DFT results

HfZrAl3 (C2)
functional: r2SCAN
mean distance from Zr to its 13 nearest neighbours: 3.086 Å

Cu2Pt3Ag4 (Imm2)
functional: r2SCAN
density: 13.75 g/cm³
mean distance to the nearest neighbour: 2.744 Å
lattice constant a: 3.894 Å
lattice constant b: 8.416 Å
lattice constant c: 8.431 Å
mean distance from Pt to its 12 nearest neighbours: 2.783 Å

La2Al4SnSi3 (Amm2)
functional: mBEEF
formation energy: -0.33 eV per atom

CaPd3S4 (Pm-3n), P_S center, 1 in 16
functional: SOGGA
remark: doubtful: the moment doesn't fit the electron count, so bands are partly filled on this k-mesh
net spin moment of the cell: 0.778 μB
largest spin moment on one atom: 0.207 μB

TiVCl6 (C2/m), Ni_V center, 1 in 4
functional: r2SCAN
net spin moment of the cell: 1 μB
largest spin moment on one atom: 2.238 μB

ZrSnSe4 (P21/m)
functional: rVV10
formation energy: -0.78 eV per atom

β-ZnMoO4, Mg_Zn center, 1 in 8
functional: HSE06
substitution energy: -2.92 eV

Ge4C (C2/m), (110) surface, 3.6 Å film
functional: r2SCAN
surface energy: 0.77 J/m²

SrAgGe3 (I4mm), (100) facet, 9.1 Å film
functional: r2SCAN+D3(BJ)
work function: 3.74 eV

LiCaGaN2 (P21/c), (010) surface, 13.8 Å film
functional: MS1
electron affinity: 1.79 eV

MoCrPt14 (P4/mmm), Vac_Pt⁰ center (site 4 of 5), 32-atom cell, from the pure elements
functional: r2SCAN
formation energy: 1.12 eV

Sr4PBiO (I4mm), Sn substituting for Bi, 1 in 5
functional: HSE06
remark: doubtful: it includes the strain energy of another functional's geometry
substitution energy: 1.89 eV

Hf2SnS4Se2 (Cm), ultrathin sheet, 1 layer
functional: PET-MAD-S 1.6+D3(BJ) (machine-learned potential)
cleavage energy: 0.31 J/m²

LaYRu2Pb2Si2 (P-1)
functional: PET-OMat-S (machine-learned potential)
volume: 22.0 Å³ per atom

In4Ga2P3As3 (Pm), Ga_In⁰ center (site 1 of 4), 24-atom cell, from the pure elements
functional: PBEsol
formation energy: -0.30 eV

Mg2Cd2STe3 (Cm), (010) facet, 8.9 Å film
functional: PET-OMAD-S+D3(BJ) (machine-learned potential)
surface energy: 0.52 J/m²

Al (I4/mmm)
functional: HISS
density of states within about 0.4 eV of the Fermi level: 0.307 states/eV per atom

Ti2Pt3Zn (C2/m), (100) facet, 12.3 Å film
functional: r2SCAN
work function: 4.12 eV

NaAlP2S6 (Fdd2), As_S center (site 2 of 3), 1 in 24
functional: PBEsol
remark: doubtful
calculated widest gap near the Fermi level: 1.437 eV

W2MoCrC4 (P-62m)
functional: PET-OMat-S (machine-learned potential)
bulk modulus: 344 GPa

In3Al2N4As (R3m), (11-20) facet, 5.3 Å film
functional: HSE06
calculated band gap: 0.99 eV

tetragonal YSi2, Rh_Si center, 1 in 20
functional: r2SCAN+SOC
density of states within about 0.4 eV of the Fermi level: 0.391 states/eV per atom

Ti5Ni3 (P4/mmm), Sc substituting for Ti (14-fold site), 1 in 20
functional: r2SCAN
substitution energy: 0.31 eV

SnZnCrSe4 (Imma)
functional: r2SCAN+rVV10
density of states within about 0.4 eV of the Fermi level: 0.332 states/eV per atom
spin polarisation near the Fermi level: 29.74 %
largest spin moment on one atom: 3.184 μB

FeHgO (C2/m)
functional: LDA+U
density of states within about 0.2 eV of the Fermi level: 0.287 states/eV per atom
spin polarisation near the Fermi level: 9.32 %
largest spin moment on one atom: 3.344 μB

VTe2 (P-6m2), neutral Te vacancy (site 1 of 4), 36-atom cell, Te-rich
functional: rVV10
formation energy: 0.83 eV

InAlPAs (Pmm2), (100) facet, 10.2 Å film
functional: r2SCAN
electron affinity: 4.20 eV

Ga3Al2N3SbAs (Cm)
functional: PET-OMat-S (machine-learned potential)
bulk modulus: 98 GPa

ScCuGa2 (Cmcm), Ag substituting for Cu, 1 in 8
functional: r2SCAN
lattice constant a: 4.131 Å
lattice constant b: 9.753 Å
lattice constant c: 6.393 Å
mean distance from the doped site to its 9 nearest neighbours: 2.733 Å
change in volume per atom: 1.502 %

Ti2NAs (R3m), (11-20) facet, 7.8 Å film
functional: LDA
density of states within about 0.2 eV of the Fermi level: 0.509 states/eV per atom

YAg9Bi2 (C2/m), Vac_Ag⁰ center (site 1 of 3), 36-atom cell
functional: PBEsol
density of states within about 0.4 eV of the Fermi level: 0.448 states/eV per atom

SiP, As_Si center in a sheet, 1 in 32
functional: LDA
work function: 4.79 eV